Computed values

With r²SCAN+D4, we obtain for BrScTe (Pmmn) an E_exfol of 11.4 meV/Å², an isolated-layer ionization energy IE (work function if metallic) of 5.38 eV, an areal magnetization of an isolated monolayer of 0 μB per nm², a theoretical smallest direct bandgap minus fundamental bandgap of an isolated layer of 0.11 eV and a theoretical band gap increase from bulk to freestanding monolayer of 0.07 eV.
Calculations on Bi2Pb3Te6 (R-3m) with r²SCAN+rVV10 yield an E_exfol of 18.5 meV/Å², an isolated-layer ionization energy IE (work function if metallic) of 5.38 eV, an areal magnetization of an isolated monolayer of 0 μB per nm², a theoretical smallest direct bandgap minus fundamental bandgap of an isolated layer of 0.00 eV and a theoretical band gap increase from bulk to freestanding monolayer of 0.22 eV.
Calculations on 1T-manganese diselenide with r²SCAN+rVV10 yield an E_exfol of 20.8 meV/Å² and an exfoliation energy per unit area without the van der Waals term of 4.0 meV/Å².
With r²SCAN+rVV10, we obtain for BeF4Sn (P4/n) an E_exfol of 26.0 meV/Å².
With r²SCAN+rVV10, we obtain for CaHgI3 (P-31m) an E_exfol of 12.0 meV/Å².
Calculations on orthorhombic palladium diselenide with r²SCAN+rVV10 yield an E_exfol of 26.4 meV/Å².
Calculations on B2CN2 (Pm) with r²SCAN+rVV10 yield an E_exfol of 23.3 meV/Å².
Calculations on I2SSc2 (R-3m) with r²SCAN+rVV10 yield an E_exfol of 15.7 meV/Å², an isolated-layer ionization energy IE (work function if metallic) of 3.83 eV, an areal magnetization of an isolated monolayer of 0 μB per nm², a theoretical band gap increase from bulk to freestanding monolayer of 0.00 eV and a work function difference ΔΦ between the two faces of a free-standing layer of 0.00 eV.